First-principles data

[r2SCAN] BiSrO₂I (space group Cmcm): Vzz(Sr) = 4.81 ×10²¹ V/m², electric field gradient asymmetry η at the strontium nucleus = 0.42, modulus of the strontium nuclear quadrupole coupling e²Qq/h = 35.5 MHz, highest-frequency Sr NQR line = 5.82 MHz, Vzz(Bi) = -30.5 ×10²¹ V/m², electric field gradient asymmetry η at the bismuth nucleus = 0.40
[r2SCAN+U] RuNiSr₂O₆ (space group P4/mnc): Vzz(Sr) = 4.37 ×10²¹ V/m², electric field gradient asymmetry η at the strontium nucleus = 0.17, modulus of the strontium nuclear quadrupole coupling e²Qq/h = 32.2 MHz, highest-frequency Sr NQR line = 5.36 MHz, Vzz(Ni) = 0.83 ×10²¹ V/m², electric field gradient asymmetry η at the nickel nucleus = 0.00
[r2SCAN+rVV10] HgNO₂ (space group P2₁/c): Vzz(N) = -11.5 ×10²¹ V/m², electric field gradient asymmetry η at the nitrogen nucleus = 0.31, modulus of the nitrogen nuclear quadrupole coupling e²Qq/h = 5.70 MHz, highest-frequency N NQR line = 4.71 MHz
[r2SCAN] In₂Y₂Ba (space group P4/mbm): Vzz(Ba) = 14.8 ×10²¹ V/m², electric field gradient asymmetry η at the barium nucleus = 0.00, modulus of the barium nuclear quadrupole coupling e²Qq/h = 84.4 MHz, highest-frequency Ba NQR line = 42.2 MHz, Vzz(Y) = 4.59 ×10²¹ V/m², electric field gradient asymmetry η at the yttrium nucleus = 0.65
[r2SCAN+rVV10] ThFr₂Se₃ (space group C2/m): Vzz(Th) = -1.99 ×10²¹ V/m², electric field gradient asymmetry η at the thorium nucleus = 0.82, modulus of the thorium nuclear quadrupole coupling e²Qq/h = 150 MHz, highest-frequency Th NQR line = 40.9 MHz
[r2SCAN] InLaBa (space group P4/nmm): Vzz(Ba) = -1.01 ×10²¹ V/m², electric field gradient asymmetry η at the barium nucleus = 0.13, modulus of the barium nuclear quadrupole coupling e²Qq/h = 5.74 MHz, highest-frequency Ba NQR line = 2.88 MHz, Vzz(La) = 9.70 ×10²¹ V/m², electric field gradient asymmetry η at the lanthanum nucleus = 0.00
[r2SCAN+rVV10] CdGeBi₂ (space group I4̄2d): Vzz(Cd) = 3.13 ×10²¹ V/m², electric field gradient asymmetry η at the cadmium nucleus = 0.00, Vzz(Ge) = 0.95 ×10²¹ V/m², electric field gradient asymmetry η at the germanium nucleus = 0.00, modulus of the germanium nuclear quadrupole coupling e²Qq/h = 4.49 MHz, highest-frequency Ge NQR line = 0.748 MHz
[r2SCAN] RuMn₃Nb₂ (space group C2/m): Vzz(Nb) = -2.00 ×10²¹ V/m², electric field gradient asymmetry η at the niobium nucleus = 0.39, modulus of the niobium nuclear quadrupole coupling e²Qq/h = 15.5 MHz, highest-frequency Nb NQR line = 2.55 MHz, Vzz(Ru) = -1.14 ×10²¹ V/m², electric field gradient asymmetry η at the ruthenium nucleus = 0.16